We ran RPBE on Ni substituting for W at the Σ9 (114)[1-10] symmetric tilt grain boundary in bcc W (34-site bicrystal (narrowest width 4.5 Å, GBs 13 Å apart) with one Ni per 0.21 nm² of GB, stretched normal to the GB plane at 0 K with the lateral cell vectors frozen) (remark: not checked against measurements) and found that its segregation-induced change in ideal GB tensile strength relative to the clean GB is -15.0 %.
We ran r2SCAN+rVV10 on polar orthorhombic (space group No. 29) Hf0.5Zr0.5O2 with Sn on 6.25% of cation sites and uncompensated V_O on 1.56% of the O sublattice (σ = 0, Hf15Zr15Sn2O63 SQS (one configuration), homogeneous P reversal through P4_2/nmc) and found that its average relative displacement of anions and cations on polarization reversal is 0.518 angstrom and its path-averaged effective charge of an anion is -1.99 e.